At the SevenNet-0 (machine-learned potential) level, RuIrCuAl3 (space group P2/m) shows a volume of 16.5 Å³/atom. According to MACE-MPA-0 (machine-learned potential), HfMn2Cu2Zn (space group Imm2) has a volume of 13.7 Å³/atom. At the optB88-vdW level, Rb2CdZrO4 (space group I-4) shows a volume of 20.0 Å³/atom. According to DFT-HSE06, Ta2WO8 (space group Cm) (ε_biax = +0.75% in the (001) plane) has a volume of 13.9 Å³/atom. At the EAM (force field) level, Ti4WNi3 (space group P4/mmm) (remark: doubtful: it relaxed to a cell whose proportions differ from the given one's by over 8%) shows a volume of 14.9 Å³/atom. At the DFT-HSE06 level, C15 LaCo2 (space group Fd-3m) shows a volume of 18.2 Å³/atom. According to PET-OMat-S (machine-learned potential), CaPt2BP (space group I4mm) has a volume of 15.1 Å³/atom. At the DFT (LDA) level, MgLaCu2 (space group R-3m) shows a volume of 19.3 Å³/atom. According to optB88-vdW, SrSn2SbAs (space group C2/m) has a volume of 32.4 Å³/atom. At the WC level, AlAu (space group P-6m2) (1 + 1 superlattice) shows a volume of 17.0 Å³/atom. At the DFT-PBEsol level, Co3Ge (space group I4/mmm) shows a volume of 10.8 Å³/atom. At the SevenNet-l3i5+D3(BJ) (machine-learned potential) level, LaSeO3Cl (space group P21/m) shows a volume of 23.3 Å³/atom.